First-principles data

InGaF4 (P21/c) was studied in DD-r²SCANH with spin-orbit coupling, where its minimum direct energy gap less the fundamental gap with the dielectric-dependent hybrid DD-r²SCANH equals 0.01 eV.

orthorhombic silver gallium oxide AgGaO2 (No. 33) was studied in DD-r²SCANH with spin-orbit coupling, where its minimum direct energy gap less the fundamental gap with the dielectric-dependent hybrid DD-r²SCANH equals 0.04 eV.

monoclinic TaCu2AgTe2S2 (No. 3) was studied in DD-r²SCANH with spin-orbit coupling, where its minimum direct energy gap less the fundamental gap with the dielectric-dependent hybrid DD-r²SCANH equals 0.53 eV.

tetragonal CuLaOSe (No. 129) was studied in DD-r²SCANH with spin-orbit coupling, where its minimum direct energy gap less the fundamental gap with the dielectric-dependent hybrid DD-r²SCANH equals 0.00 eV.

trigonal Si5C5H2 (No. 164) was studied in DD-r²SCANH, where its minimum direct energy gap less the fundamental gap with the dielectric-dependent hybrid DD-r²SCANH equals 1.31 eV.

Ba3PbSe4 (Pm-3m) was studied in DD-r²SCANH with spin-orbit coupling, where its minimum direct energy gap less the fundamental gap with the dielectric-dependent hybrid DD-r²SCANH equals 0.00 eV.

Within DD-r²SCANH with spin-orbit coupling, rhombohedral calcium copper gallium phosphide Ca2CuGa3P4 (No. 160) is found to have a minimum direct energy gap less the fundamental gap with the dielectric-dependent hybrid DD-r²SCANH of 0.48 eV.

ZnZrO3 (R3c) was studied in DD-r²SCANH with spin-orbit coupling, where its minimum direct energy gap less the fundamental gap with the dielectric-dependent hybrid DD-r²SCANH equals 0.00 eV.

Within DD-r²SCANH with spin-orbit coupling, Na3Bi2SbSe6 (C2/m) is found to have a minimum direct energy gap less the fundamental gap with the dielectric-dependent hybrid DD-r²SCANH of 0.07 eV.

orthorhombic rubidium platinum telluride Rb6PtTe2 (No. 71) was studied in DD-r²SCANH with spin-orbit coupling, where its minimum direct energy gap less the fundamental gap with the dielectric-dependent hybrid DD-r²SCANH equals 0.00 eV.

monoclinic KSbO2 (No. 15) was studied in DD-r²SCANH with spin-orbit coupling, where its minimum direct energy gap less the fundamental gap with the dielectric-dependent hybrid DD-r²SCANH equals 0.00 eV.

monoclinic palladium gallium aluminum oxide PdGa5Al3O14 (No. 8) was studied in DD-r²SCANH with spin-orbit coupling, where its minimum direct energy gap less the fundamental gap with the dielectric-dependent hybrid DD-r²SCANH equals 0.16 eV.

monoclinic rubidium titanium oxide Rb2Ti2O5 (No. 12) was studied in DD-r²SCANH with spin-orbit coupling, where its minimum direct energy gap less the fundamental gap with the dielectric-dependent hybrid DD-r²SCANH equals 0.00 eV.

rhombohedral SnSr4Se2S3 (No. 166) was studied in DD-r²SCANH with spin-orbit coupling, where its minimum direct energy gap less the fundamental gap with the dielectric-dependent hybrid DD-r²SCANH equals 0.11 eV.

Cd2In2Te5 (P21) was studied in DD-r²SCANH with spin-orbit coupling, where its minimum direct energy gap less the fundamental gap with the dielectric-dependent hybrid DD-r²SCANH equals 0.00 eV.

Within DD-r²SCANH with spin-orbit coupling, pyrochlore Y2Ti2O7 (Fd-3m) is found to have a minimum direct energy gap less the fundamental gap with the dielectric-dependent hybrid DD-r²SCANH of 0.00 eV.

Within DD-r²SCANH with spin-orbit coupling, monoclinic Ti4Sr4Ge5O22 (No. 14) is found to have a minimum direct energy gap less the fundamental gap with the dielectric-dependent hybrid DD-r²SCANH of 0.00 eV.

MgMo2O7 (P21/c) was studied in DD-r²SCANH with spin-orbit coupling, where its minimum direct energy gap less the fundamental gap with the dielectric-dependent hybrid DD-r²SCANH equals 0.00 eV.

orthorhombic ordered KMg0.5Zn0.5As (No. 72) was studied in DD-r²SCANH with spin-orbit coupling, where its minimum direct energy gap less the fundamental gap with the dielectric-dependent hybrid DD-r²SCANH equals 0.04 eV.

Within DD-r²SCANH with spin-orbit coupling, rhombohedral Cd3LaPSe3 (No. 160) is found to have a minimum direct energy gap less the fundamental gap with the dielectric-dependent hybrid DD-r²SCANH of 0.00 eV.

Within DD-r²SCANH with spin-orbit coupling, WTeSe (P63mc) is found to have a minimum direct energy gap less the fundamental gap with the dielectric-dependent hybrid DD-r²SCANH of 0.28 eV.

Bi2In4S9 (P21/m) was studied in DD-r²SCANH with spin-orbit coupling, where its minimum direct energy gap less the fundamental gap with the dielectric-dependent hybrid DD-r²SCANH equals 0.03 eV.

rhombohedral Cd2Ba6As2S5 (No. 166) was studied in DD-r²SCANH with spin-orbit coupling, where its minimum direct energy gap less the fundamental gap with the dielectric-dependent hybrid DD-r²SCANH equals 0.00 eV.

WMoO6 (P21/c) was studied in DD-r²SCANH with spin-orbit coupling, where its minimum direct energy gap less the fundamental gap with the dielectric-dependent hybrid DD-r²SCANH equals 0.00 eV.